DFT results

Task: estimate the HSE06 hybrid DFT result for PtO₂ [P-3m1, trigonal].
Answer: calculated layer band gap 3.47 eV

Q: What does HSE06 hybrid DFT give for IrSe₂ [P-1, triclinic]?
A: The calculated layer band gap is 1.71 eV.

Task: estimate the HSE06 hybrid DFT result for Cu₂CrS₄ [I-42m, tetragonal].
Answer: calculated layer band gap 1.25 eV

Q: What does HSE06 hybrid DFT give for KH₇C₃O₃ [C2/m, monoclinic]?
A: The calculated layer band gap is 4.99 eV.

Q: What does HSE06 hybrid DFT give for C30H26Co3O16 [P-1]?
A: The calculated layer band gap is 2.96 eV.

Q: What does r2SCAN+rVV10 give for NiPd₂Se₆ [C2/m, monoclinic]?
A: The calculated layer band gap is 0.52 eV and the calculated layer least direct gap is 0.62 eV.

Q: What does HSE06 hybrid DFT give for C4H3CuI2N2 [P21/c]?
A: The calculated layer band gap is 1.48 eV.

Task: estimate the HSE06 hybrid DFT result for C₃₂H₂₈CaO₁₄PbS₄ [C2/m, monoclinic].
Answer: calculated layer band gap 3.93 eV

Task: estimate the r2SCAN+rVV10 result for Bi₂Po₂Se [R-3m, rhombohedral].
Answer: calculated layer band gap 0.84 eV, calculated layer least direct gap 1.11 eV and calculated layer band gap with spin-orbit coupling 0.05 eV

Q: What does HSE06 hybrid DFT give for PdTeBr2 [P-1]?
A: The calculated layer band gap is 1.74 eV.

Task: estimate the HSE06 hybrid DFT result for KLiPbSe₂ [C2/m, monoclinic].
Answer: calculated layer band gap 2.57 eV

Task: estimate the HSE06 hybrid DFT result for C₆H₁₀Cu₄I₄N₈S₂ [P-1, triclinic].
Answer: calculated layer band gap 2.90 eV

Q: What does HSE06 hybrid DFT give for CdGe₂Br₆ [C2/m, monoclinic]?
A: The calculated layer band gap is 3.45 eV.

Task: estimate the HSE06 hybrid DFT result for Cu₂Cd₃Br₈ [C2/m, monoclinic].
Answer: calculated layer band gap 3.41 eV

Q: What does HSE06 hybrid DFT give for InGeSe [R-3m, rhombohedral]?
A: The calculated layer band gap is 1.53 eV.

Q: What does HSE06 hybrid DFT give for Al₂P₄S₁₃ [P-1, triclinic]?
A: The calculated layer band gap is 3.48 eV.

Q: What does r2SCAN+rVV10 give for SrCaNiGa [R3m]?
A: The calculated layer band gap is 0.00 eV.

Task: estimate the HSE06 hybrid DFT result for BiHgO₂Cl [P2₁/m, monoclinic].
Answer: calculated layer band gap 3.94 eV

Task: estimate the HSE06 hybrid DFT result for Sb₂AsSe₂ [C2/m, monoclinic].
Answer: calculated layer band gap 1.22 eV

Task: estimate the HSE06 hybrid DFT result for CrTeCl [P3m1, trigonal].
Answer: calculated layer band gap 1.02 eV

Q: What does HSE06 hybrid DFT give for C₁₂H₁₂Eu₂O₁₆ [P-1, triclinic]?
A: The calculated layer band gap is 2.81 eV.

Q: What does HSE06 hybrid DFT give for NiMn₂O₈ [P-3, trigonal]?
A: The calculated layer band gap is 2.40 eV.

Q: What does HSE06 hybrid DFT give for SnHPO₃ [Cc, monoclinic]?
A: The calculated layer band gap is 5.17 eV.

Q: What does HSE06 hybrid DFT give for MnGe₃I₈ [R-3m, rhombohedral]?
A: The calculated layer band gap is 2.99 eV.